{"formula": "PdPt₃Si₄Y₂", "sg": "P4̄m2", "xc": "DFT (r2SCAN)", "remark": "metallic, and in good metals electrons carry most of the heat", "Pugh's ductility index (B/G)": 3.01, "compressional wave velocity [km s⁻¹]": 4.97, "transverse acoustic velocity [km s⁻¹]": 2.38, "Debye-averaged speed of sound [km s⁻¹]": 2.68, "Debye characteristic temperature [K]": 310, "minimum lattice thermal conductivity [W/(m·K)]": 0.81}
{"formula": "O₅Sc₂V", "sg": "Pna2₁", "xc": "r²SCAN+U", "Pugh's ductility index (B/G)": 2.14, "compressional wave velocity [km s⁻¹]": 8.51, "transverse acoustic velocity [km s⁻¹]": 4.57, "Debye-averaged speed of sound [km s⁻¹]": 5.10, "Debye characteristic temperature [K]": 682, "minimum lattice thermal conductivity [W/(m·K)]": 2.0}
{"formula": "La₃OSn", "sg": "P1̄", "xc": "r²SCAN+rVV10", "remark": "metallic, and in good metals electrons carry most of the heat", "Pugh's ductility index (B/G)": 2.36, "compressional wave velocity [km s⁻¹]": 3.35, "transverse acoustic velocity [km s⁻¹]": 1.74, "Debye-averaged speed of sound [km s⁻¹]": 1.95, "Debye characteristic temperature [K]": 188, "minimum lattice thermal conductivity [W/(m·K)]": 0.40}
{"formula": "Ca₄Ge₆Pt₇", "sg": "Im3̄m", "xc": "DFT (r2SCAN)", "remark": "metallic, and in good metals electrons carry most of the heat", "Pugh's ductility index (B/G)": 1.78, "compressional wave velocity [km s⁻¹]": 4.30, "transverse acoustic velocity [km s⁻¹]": 2.44, "Debye-averaged speed of sound [km s⁻¹]": 2.71, "Debye characteristic temperature [K]": 308, "minimum lattice thermal conductivity [W/(m·K)]": 0.75}
{"formula": "pyrite-type O₂Pt", "xc": "DFT (r2SCAN)", "Pugh's ductility index (B/G)": 1.96, "compressional wave velocity [km s⁻¹]": 6.19, "transverse acoustic velocity [km s⁻¹]": 3.41, "Debye-averaged speed of sound [km s⁻¹]": 3.80, "Debye characteristic temperature [K]": 527, "minimum lattice thermal conductivity [W/(m·K)]": 1.6}
{"formula": "PRu₂SiY", "sg": "I4mm", "xc": "DFT (r2SCAN)", "remark": "metallic, and in good metals electrons carry most of the heat", "Pugh's ductility index (B/G)": 1.61, "compressional wave velocity [km s⁻¹]": 6.58, "transverse acoustic velocity [km s⁻¹]": 3.84, "Debye-averaged speed of sound [km s⁻¹]": 4.26, "Debye characteristic temperature [K]": 503, "minimum lattice thermal conductivity [W/(m·K)]": 1.2}
{"formula": "Sr2Fe2O5", "sg": "Fmmm", "xc": "r²SCAN+U", "Pugh's ductility index (B/G)": 2.25, "compressional wave velocity [km s⁻¹]": 6.26, "transverse acoustic velocity [km s⁻¹]": 3.31, "Debye-averaged speed of sound [km s⁻¹]": 3.70, "Debye characteristic temperature [K]": 461, "minimum lattice thermal conductivity [W/(m·K)]": 1.3}
{"formula": "PuSn₂", "sg": "I4₁/amd", "xc": "DFT (r2SCAN)", "remark": "metallic, and in good metals electrons carry most of the heat", "Pugh's ductility index (B/G)": 2.04, "compressional wave velocity [km s⁻¹]": 3.12, "transverse acoustic velocity [km s⁻¹]": 1.70, "Debye-averaged speed of sound [km s⁻¹]": 1.89, "Debye characteristic temperature [K]": 190, "minimum lattice thermal conductivity [W/(m·K)]": 0.41}
{"formula": "Ge₂RhY₂", "sg": "C2/m", "xc": "DFT (r2SCAN)", "remark": "metallic, and in good metals electrons carry most of the heat", "Pugh's ductility index (B/G)": 1.80, "compressional wave velocity [km s⁻¹]": 5.08, "transverse acoustic velocity [km s⁻¹]": 2.87, "Debye-averaged speed of sound [km s⁻¹]": 3.19, "Debye characteristic temperature [K]": 347, "minimum lattice thermal conductivity [W/(m·K)]": 0.80}
{"formula": "MnNbVO6", "sg": "Cm", "xc": "r²SCAN+U", "Pugh's ductility index (B/G)": 2.14, "compressional wave velocity [km s⁻¹]": 6.21, "transverse acoustic velocity [km s⁻¹]": 3.33, "Debye-averaged speed of sound [km s⁻¹]": 3.72, "Debye characteristic temperature [K]": 484, "minimum lattice thermal conductivity [W/(m·K)]": 1.4}
{"formula": "AsFeO", "sg": "P2₁/c", "xc": "DFT (r2SCAN)", "remark": "metallic, and in good metals electrons carry most of the heat", "Pugh's ductility index (B/G)": 2.31, "compressional wave velocity [km s⁻¹]": 5.07, "transverse acoustic velocity [km s⁻¹]": 2.66, "Debye-averaged speed of sound [km s⁻¹]": 2.97, "Debye characteristic temperature [K]": 375, "minimum lattice thermal conductivity [W/(m·K)]": 1.0}
{"formula": "FeSi₂TiY₂", "sg": "P4̄m2", "xc": "DFT (r2SCAN)", "remark": "metallic, and in good metals electrons carry most of the heat", "Pugh's ductility index (B/G)": 1.67, "compressional wave velocity [km s⁻¹]": 5.86, "transverse acoustic velocity [km s⁻¹]": 3.38, "Debye-averaged speed of sound [km s⁻¹]": 3.75, "Debye characteristic temperature [K]": 416, "minimum lattice thermal conductivity [W/(m·K)]": 0.97}
{"formula": "Ir₉Sc₂Ta", "sg": "P4/mmm", "xc": "DFT (r2SCAN)", "remark": "metallic, and in good metals electrons carry most of the heat", "Pugh's ductility index (B/G)": 1.88, "compressional wave velocity [km s⁻¹]": 5.16, "transverse acoustic velocity [km s⁻¹]": 2.88, "Debye-averaged speed of sound [km s⁻¹]": 3.20, "Debye characteristic temperature [K]": 387, "minimum lattice thermal conductivity [W/(m·K)]": 1.0}
{"formula": "NbRh₅Ti₆", "sg": "Immm", "xc": "DFT (r2SCAN)", "remark": "metallic, and in good metals electrons carry most of the heat", "Pugh's ductility index (B/G)": 2.83, "compressional wave velocity [km s⁻¹]": 5.90, "transverse acoustic velocity [km s⁻¹]": 2.89, "Debye-averaged speed of sound [km s⁻¹]": 3.25, "Debye characteristic temperature [K]": 392, "minimum lattice thermal conductivity [W/(m·K)]": 1.1}
{"formula": "Ba2Ag5GaAl4", "sg": "Amm2", "xc": "DFT (r2SCAN)", "remark": "metallic, and in good metals electrons carry most of the heat", "Pugh's ductility index (B/G)": 1.80, "compressional wave velocity [km s⁻¹]": 4.13, "transverse acoustic velocity [km s⁻¹]": 2.33, "Debye-averaged speed of sound [km s⁻¹]": 2.59, "Debye characteristic temperature [K]": 275, "minimum lattice thermal conductivity [W/(m·K)]": 0.62}
{"formula": "Fe₄MgMo", "sg": "F4̄3m", "xc": "DFT (r2SCAN)", "remark": "metallic, and in good metals electrons carry most of the heat", "Pugh's ductility index (B/G)": 1.54, "compressional wave velocity [km s⁻¹]": 5.99, "transverse acoustic velocity [km s⁻¹]": 3.54, "Debye-averaged speed of sound [km s⁻¹]": 3.92, "Debye characteristic temperature [K]": 493, "minimum lattice thermal conductivity [W/(m·K)]": 1.3}